{"formula": "InP", "sg": "F-43m", "case": "ordered alloy with Al on 1 of 8 In sites, neutral In7AlP8 cell of symmetry F-43m, in shear on (111) along [11-2], other stresses relaxed", "xc": "DFT (r2SCAN)", "strain energy at 42% shear strain [meV/atom]": 236.2, "strain energy at 45.5% shear strain [meV/atom]": 263.0}
{"formula": "monoclinic ZrO2", "sg": "P2_1/c", "case": "tantalum-nitrogen pair (Ta_Zr–N_O), charge +1, spin 1/2, on the O site with 3 Zr at a mean 2.09 Å, about C1 symmetry, nucleus: O with 3 Zr at 2.03 to 2.18 Å, 2.81 Å from the atom with the most spin", "xc": "DD-PBE0 on HSE06 geometries", "remark": "this charge is never the stable one", "a_iso(¹⁷O) [MHz]": -8.85, "uniaxial hyperfine constant b of the oxygen-17 nucleus (A∥ = a + 2b) [MHz]": -5.02, "¹⁷O quadrupole coupling constant [MHz]": -0.79, "spin density integrated over the atom's Voronoi cell [electrons]": 0.029}
{"formula": "the gas-phase ion-pair formation e⁻ + La(NH2)(NMe2)2 → La(NMe2)2⁺ + NH2⁻ + e⁻", "xc": "PBE0-D3(BJ)//ωB97X-D3(BJ)", "remark": "not checked against measurements", "thermodynamic threshold (T = 0 K) [eV]": 7.92}
{"formula": "adsorbed Mg 4-mer on clean rutile-type TiO2(110)", "case": "most favorable adsorption geometry found, cluster unreacted with the surface", "xc": "DFT (PBEsol)", "remark": "the same calculation in r2SCAN+rVV10 missed its lab check; the program warned about an electronic state; depends on the slab's thickness", "ΔE for detaching one adatom to infinite separation on the surface [eV]": -0.40}